Calculated properties

compound & symmetry & method & remark & result & measured \\
\hline
C31H34Co3O6P3 & P1 & r2SCAN+rVV10 shifted to the HSE06 gap & - & refractive index at long wavelengths 1.87; electronic permittivity 3.51; refractive index at 589 nm 1.95; birefringence at long wavelengths 0.045; birefringence at 589 nm 0.030; Abbe number 12 & - \\
MgLa2S3 & P-3m1 & r2SCAN & - & interband ε2 (0.5 eV) 16; interband ε2 (0.75 eV) 2.8; interband ε2 (1 eV) 2.7; interband ε2 (1.25 eV) 9.6; interband ε2 (1.5 eV) 18; interband ε2 (2 eV) 3.4 & - \\
Ti4BBi2 & I4/m & r2SCAN & - & quadrupole coupling size (Bi) 194 MHz; highest NQR line (Bi) 31.6 MHz & - \\
AlMgIO6 & P-31c & r2SCAN shifted to the HSE06 gap & - & refractive index at 589 nm (across c) 1.86; refractive index at 589 nm (along c) 1.78 & - \\
GaV3 & Cmcm & r2SCAN & - & field gradient Vzz (Ga) 1.19 ×10²¹ V/m²; field gradient's asymmetry (Ga) 0.26; quadrupole coupling size (Ga) 4.93 MHz; highest NQR line (Ga) 2.49 MHz & - \\
Bi2YTl3Se6 & C2/m & r2SCAN+rVV10 & - & electron density of states mass 0.30 m_e; effective density of conduction states at 300 K 4.1e+18 per cm³; distance to the next conduction band 0.79 eV; hole mass 0.83 m_e; hole density of states mass 1.1 m_e; effective density of valence states at 300 K 2.8e+19 per cm³ & - \\
In2Au4CaSr & R-3m & r2SCAN & - & absorption of a small sphere in water (400 to 700 nm) 35 μm²/μm³; absorption of a small sphere in water (700 to 1350 nm) 4.4 μm²/μm³ & - \\
TiUBiO6 & P-31c & r2SCAN+U & - & other spins edge below the valence band top 0.41 eV; other spins edge above the conduction band bottom 0.13 eV & - \\
ZnCsF4 & C2/c & r2SCAN & - & energy above hull 17 meV/atom; cohesive energy 3.31 eV/atom; density 4.64 g/cm³ & - \\
ScZr6Zn2 & C2/m & r2SCAN & - & mean Bader charge (Sc) 1.33 e; mean Bader charge (Zr) 0.27 e; mean Bader charge (Zn) -1.48 e & - \\
Mn3Zn2O8 & P6_3mc & HSE06 & - & sizes of the largest moments within atomic spheres (Mn) 2.62 μB & - \\
AgGaP2O7 & P21/c & r2SCAN & - & energy of formation -2.0 eV per atom & - \\
NbTa2TiB4 & Pmm2 & r2SCAN & metallic, and in good metals electrons carry most of the heat & bulk over shear modulus 1.26; longitudinal sound speed 7.43 km/s; transverse sound speed 4.62 km/s; mean sound speed 5.09 km/s; Debye temperature 679 K; minimum lattice thermal conductivity 1.9 W/(m K) & - \\
4H-SiC & - & r2SCAN & - & shear modulus 202 GPa; Young's modulus 468 GPa; Poisson ratio 0.16; density 3.22 g/cm³; hydrostatic bulk modulus 228 GPa; universal anisotropy index 0.12 & Young's modulus = 434 GPa (4-layer polytype, ceramic, mixed 4H/6H, powder with 0.98 wt% O, 3.12 g/cm3), Poisson's ratio = 0.21 (4H, 298 K), density = 3.21 g/cm³ (mixed 4H and 6H, ceramic, sintered with 1.5 wt% C added, about 0.6 wt% O in powder), bulk modulus = 220 GPa (4H, 300 K); SiC (phase not stated): shear modulus = 192 GPa (ceramic, armour-grade tile, density 3.154 g/cm3, ultrasonic) \\
Ga2Pd2SrBa & P-3m1 & r2SCAN & - & field gradient Vzz (Ga) 10.7 ×10²¹ V/m²; field gradient's asymmetry (Ga) 0.00; quadrupole coupling size (Ga) 44.2 MHz; highest NQR line (Ga) 22.1 MHz & - \\
LiScC2N4 & Pbcn & r2SCAN & - & volume 11 Å³ per atom & - \\
GeAs2Se4 & R-3m & r2SCAN+rVV10 & - & electron mass (in the ab plane) 0.13 m_e; electron mass (along c) 0.66 m_e & - \\
AlCuPd3 & Cmcm & r2SCAN & - & electrons per atom (filled shells, Pd 4d) 9.4; band centre from the Fermi level (filled shells, Pd 4d) -3.18 eV; electrons per atom (filled shells, Cu 3d) 9.7; band centre from the Fermi level (filled shells, Cu 3d) -2.56 eV; electrons per atom (filled shells, Al 3p) 2.1; band centre from the Fermi level (filled shells, Al 3p) -4.19 eV & - \\
BaFrAsSe4 & P2_1/m & r2SCAN+rVV10 & - & band centre from the valence band top (filled shells, Se 4p) -1.64 eV & - \\
ScBi2K3Te6 & C2/m & r2SCAN+rVV10 & - & electron mass (along b) 0.47 m_e; electron mass (along a) 0.52 m_e; electron mass (normal to the ab plane) 15 m_e & - \\
GaBa & R-3m & r2SCAN+rVV10 & - & interband ε2 (3 eV) 5.5; interband ε2 (5 eV) 5.0 & - \\
HgZn2O3 & Fdd2 & r2SCAN & - & bulk modulus 127 GPa & - \\
CrNbB4 & P6/mmm & r2SCAN & - & log moment slope with log volume 1.45; hydrostatic bulk modulus 245 GPa & - \\
AuPd4As & C2/m & r2SCAN & - & permittivity at 633 nm (ε1) -5.4; permittivity at 633 nm (ε2) 21 & - \\